Computed values

Within hybrid DFT (HSE06), substitutional magnesium on the boron site next to substitutional magnesium on the boron site in h-BN in #194 (at the measured lattice, charge -1, spin 1/2, about C1 symmetry, nucleus: Mg with 4 N at 1.92 to 2.27 Å, part of the defect, 1.92 Å from the atom with the most spin) (remark: this charge is never the stable one; the isotropic part lacks core polarization) is found to have a principal ²⁵Mg hyperfine value (smallest in size) of -1.41 MHz, a principal ²⁵Mg hyperfine value (middle in size) of 3.34 MHz and a principal ²⁵Mg hyperfine value (largest in size) of 3.54 MHz.
Mg on Ga's site next to Mn on Ga's site in wurtzite GaN in P63mc (charge 0, spin 3/2, about Cs symmetry, nucleus: Mg with 4 N at 2.02 to 2.12 Å, part of the defect, 3.18 Å from the atom with the most spin) was studied in hybrid DFT (HSE06) (remark: the isotropic part lacks core polarization), where its principal ²⁵Mg hyperfine value (smallest in size) equals -0.64 MHz, its principal ²⁵Mg hyperfine value (middle in size) equals -0.66 MHz and its principal ²⁵Mg hyperfine value (largest in size) equals -1.09 MHz.